Crystal  Space group  System  Method  Result
monoclinic Hg2ZnTe3  C2  +1% uniaxial strain along [001]  DFT-PBEsol  total energy per atom referenced to zero strain 0.369 meV atom⁻¹; uniaxial stress σ (positive in tension) 0.422 GPa
AlTaO4  Cmc21  +1.5% uniaxial strain along [001]  PET-OMat-S (machine-learned potential)  total energy per atom referenced to zero strain 0.789 meV atom⁻¹; uniaxial stress σ (positive in tension) 1.530 GPa
hexagonal SnGe3  P63mc  -1% biaxial strain in the (0001) plane  DFT-r2SCAN  total energy per atom referenced to zero strain 2.283 meV atom⁻¹; mean in-plane stress (negative in compression) -1.495 GPa
HfSSe  P3m1  +3% biaxial strain in the (0001) plane  r²SCAN+D3(BJ)  total energy per atom referenced to zero strain 20.20 meV atom⁻¹; mean in-plane stress (negative in compression) 4.440 GPa
rhombohedral C  R-3m  -2% biaxial strain in the (0001) plane  GFN1-xTB (tight binding)  total energy per atom referenced to zero strain 34.09 meV atom⁻¹; mean in-plane stress (negative in compression) -32.86 GPa
B2 NiAl  Pm-3m  -0.75% biaxial strain in the (001) plane  EAM (force field)  total energy per atom referenced to zero strain 0.469 meV atom⁻¹; mean in-plane stress (negative in compression) -0.874 GPa
wurtzite LiF  P63mc  -2% biaxial strain in the (11-20) plane  CHGNet 0.3.0 (machine-learned potential)  total energy per atom referenced to zero strain 1.101 meV atom⁻¹; mean in-plane stress (negative in compression) -0.842 GPa
orthorhombic Ga2AlAs3  Imm2  +2% biaxial strain in the (001) plane  DFT (LDA)  total energy per atom referenced to zero strain 6.349 meV atom⁻¹; mean in-plane stress (negative in compression) 2.229 GPa
defect chalcopyrite HgGa2S4  I-4  +1.5% biaxial strain in the (001) plane, other dimensions held  DFT-PBEsol  total energy per atom referenced to zero strain 2.263 meV atom⁻¹; mean in-plane stress (negative in compression) 1.224 GPa
W3Mo  P2/m  +1.5% uniaxial strain along [100], other dimensions held  EAM (force field)  total energy per atom referenced to zero strain 5.246 meV atom⁻¹; uniaxial stress σ (positive in tension) 6.909 GPa
trigonal In2GaP2As  P3m1  +3% biaxial strain in the (10-10) plane  GFN1-xTB (tight binding)  total energy per atom referenced to zero strain 15.06 meV atom⁻¹; mean in-plane stress (negative in compression) 3.161 GPa
GaN  -  +3.6% biaxial strain in the (0001) plane, other dimensions held  Stillinger-Weber (force field)  total energy per atom referenced to zero strain 43.93 meV atom⁻¹; mean in-plane stress (negative in compression) 16.02 GPa